Calculated properties

formula & symmetry & case & method & remark & result & experimental value \\
\hline
LiMnNiO4 & Imma, No. 74 & temperature: 300 & Boltzmann equation in the hybrid HSE06 & without scattering by spins & average lattice thermal conductivity at 300 K from the Boltzmann transport equation (HSE06) 23.18 W/mK; smallest eigenvalue of κ_lat (HSE06, phonon BTE, T = 300 K) 19.14 W/mK; κL anisotropy (max/min) at 300 K from the HSE06 phonon BTE 1.35 & - \\
Ag2MgSiO4 & I-4 & - & HSE & - & theoretical minimum direct energy gap 2.81 eV & - \\
F6MnNi & R-3, No. 148 & - & r2SCAN+U & - & net spin moment 0.62 Bohr magnetons per atom & saturation moment per atom = 0.569 μB (LiSbF6 type, 4.2 K, magnetization vs 1/H) \\
CdCu2O4 & I41/a, No. 88 & temperature: 300, mass of: Cd, mass: 40.0 & Boltzmann equation in r2SCAN+U, with Cd's mass set to 40 & - & r2SCAN+U Boltzmann-transport lattice thermal conductivity κ_lat at 300 K, averaged over x, y and z, with the mass of one element artificially changed 11.88 W/mK; largest principal value of the r2SCAN+U BTE lattice thermal conductivity tensor at 300 K after mass substitution on one element 14.22 W/mK; smallest principal value of the lattice thermal conductivity tensor at 300 K from the Boltzmann transport equation with r²SCAN+U and a modified mass for one element 10.71 W/mK; κL,max/κL,min at 300 K with the mass of one element modified (r²SCAN+U, BTE) 1.33; average isotopically pure lattice thermal conductivity at 300 K (BTE, r2SCAN+U, atomic mass of one element modified) 11.98 W/mK; mean relative phonon linewidth at 300 K (BTE, r2SCAN+U, one element's mass changed) 1.32 % & - \\